Calculated properties

* cubic In3S4 (Fd-3m): r²SCAN+rVV10 density 4.72 g/cm³, energy above competing phases 72 meV/atom, cohesive energy 3.57 eV/atom, states at Fermi level 0.31 per eV per atom
* tetragonal AlBa3FO4 (I4/mcm): DFT (r2SCAN) density 5.76 g/cm³, energy above competing phases 23 meV/atom, cohesive energy 5.70 eV/atom
* trigonal Cl9Er2Rb3 (P-3m1): r²SCAN+rVV10 density 3.65 g/cm³, energy above competing phases 28 meV/atom
* stannite copper cadmium tin selenide (I-42m): r²SCAN+rVV10 density 5.78 g/cm³, energy above competing phases 9 meV/atom, cohesive energy 3.40 eV/atom, states at Fermi level 0.00 per eV per atom [experiment: density = 5.77 g/cm³ (stannite, 298 K)]
* GaAl2C (P-3m1): DFT (r2SCAN) density 3.91 g/cm³, energy above competing phases 96 meV/atom, cohesive energy 4.44 eV/atom, states at Fermi level 0.11 per eV per atom
* monoclinic GePaRu (P21/m): DFT (r2SCAN) density 11.84 g/cm³, energy above competing phases -4 meV/atom, cohesive energy 6.21 eV/atom, states at Fermi level 0.74 per eV per atom
* ZnAl2O4 spinel (Fd-3m): DFT (r2SCAN) density 4.62 g/cm³, energy above competing phases -66 meV/atom, cohesive energy 5.76 eV/atom [experiment: density = 4.55 g/cm³ (gahnite, specific gravity of mineral)]
* orthorhombic B5CN4 (Pmma): DFT (r2SCAN) density 3.36 g/cm³, cohesive energy 6.76 eV/atom, states at Fermi level 0.028 per eV per atom